Computed values

With LAK on r2SCAN geometries, we obtain for BP (space group F-43m) doped with 6.7×10²⁰ cm⁻³ C occupying 1.56% of the B sublattice (periodic dopants in charge state q = 0, undoped lattice parameters from r2SCAN, w/o SOC) (remark: not checked against measurements; the Fermi level is uncertain) an EF relative to the CB edge of 0.141 eV. With HSE06 on r2SCAN geometries, we obtain for InAlP2 (P-4m2) with Si on 6.25% of the In sites (6.8×10²⁰ cm⁻³) (ordered alloy, periodic array of neutral dopants, at the undoped r2SCAN lattice, no spin-orbit coupling) (remark: not checked against measurements; the sampled k-points may miss some valleys) an EF relative to the CB edge of 0.256 eV. Calculations on CdTe (space group F-43m) doped with 2.3×10²⁰ cm⁻³ Cl occupying 1.56% of the Te sublattice (periodically repeated neutral impurity, at the pure host's r2SCAN+rVV10 lattice constants, SOC not included) with LAK on r2SCAN geometries (remark: not checked against measurements) yield an EF relative to the CB edge of 0.680 eV. With TASK on r2SCAN geometries, we obtain for P-4m2 GaAlAs2 with 3.4×10²⁰ S atoms/cm³ occupying 1.56% of the As positions (atomically ordered alloy, neutral dopants on a regular lattice, r2SCAN cell of the dopant-free crystal, SOC off) (remark: not checked against measurements) a rigid-band EF − E_CBM of the pure host at equal electron concentration of 0.369 eV and a Fermi-level DOS of the undoped crystal in the rigid-band approximation (RBA) at the same electron density n of 2.9e+21 per eV per cm³. Calculations on InGaZnO4 (R3m) with W on 4% of the Zn sites (4.9×10²⁰ cm⁻³) (crystal with Ga and Zn in separate layers, periodic array of neutral dopants, at the undoped r2SCAN lattice, site symmetry 3m, no spin-orbit coupling) with LAK on r2SCAN geometries (remark: not checked against measurements) yield an EF relative to the CB edge of 1.091 eV. With DFT (r2SCAN), we obtain for CdTe (space group F-43m) doped with 2.3×10²⁰ cm⁻³ Br occupying 1.56% of the Te sublattice (periodically repeated neutral impurity, at the pure host's r2SCAN+rVV10 lattice constants, SOC not included) (remark: not checked against measurements) an EF − EC (undoped host with the same number of electrons in jellium) of 0.779 eV.